Computed values

(0 0 1) CuCrSnS$_4$ surface in Imma, top layer Cu, then Cr$_2$S$_4$, from the bulk band edges / r2SCAN / electron affinity: 4.8 eV
(0 0 1) AlPO$_4$·2H$_2$O surface in P2$_1$/c, top layer half a plane of H, then O, from the bulk band edges / HSE06 / electron affinity: 1.4 eV
(10$\bar{1}$1) YAgTeS surface in R$\bar{3}$m, top layer Te, then Ag, from the bulk band edges / r2SCAN+rVV10 / electron affinity: 3.8 eV
PdPS in Pbcn, (100) surface, ending in S over Pd, from the bulk band edges / HSE06 / electron affinity: 4.4 eV
(0 1 0) BiScO$_4$ surface in P2/c, top layer 2 O, then Bi, from the bulk band edges / r2SCAN / electron affinity: 5.9 eV
Cu2Ga2Te3Se in C2, (11-1) surface, ending in CuGaTeSe over GaTe, from the bulk band edges / r2SCAN+rVV10 / electron affinity: 4.2 eV
(1 0 1) Nd$_2$Te$_3$ surface in Pnma, top layer Te, then Te and NdTe, from the bulk band edges / r2SCAN+rVV10 (remark: 4f levels left out) / electron affinity: 5.2 eV
(0 1 1) BiPS$_4$ surface in Ibca, top layer 2 S, then BiS$_3$, from the bulk band edges / HSE06 / electron affinity: 4.3 eV
(0 1 0) mullite-type Bi$_2$Fe$_2$Ga$_2$O$_9$ surface, top layer Bi, then 2 O and Ga, from the bulk band edges / HSE06 / electron affinity: 3.2 eV
(1 1 0) ZnGeAsP surface in Cc, top layer half a plane of As, then Zn, from the bulk band edges / HSE06 / electron affinity: 3.4 eV
(0 1 0) CrVO4-type FePO$_4$ surface, top layer half a plane of Fe, then 2 O, from the bulk band edges / r2SCAN+U / electron affinity: 6.7 eV
MoTe2O7 in P21/c, (001) surface, ending in O over MoO2, from the bulk band edges / r2SCAN / electron affinity: 4.8 eV
LiB6C in Amm2, (011) surface, ending in 2 C over Li, from the bulk band edges / HSE06 / electron affinity: 3.6 eV
(0 1 1) Cu$_3$(AsO$_4$)$_2$ surface in P$\bar{1}$, top layer Cu, then O, from the bulk band edges / r2SCAN / electron affinity: 5.5 eV
(0 0 1) Tl$_4$Ta$_2$S$_{11}$ surface in P$\bar{1}$, top layer Tl, then S, from the bulk band edges / r2SCAN+rVV10 / electron affinity: 3.6 eV
(0001) Bi$_4$SnS$_7$ surface in P$\bar{3}$m1, top layer S, then Bi, S and Sn, from the bulk band edges / r2SCAN+rVV10 / electron affinity: 5.3 eV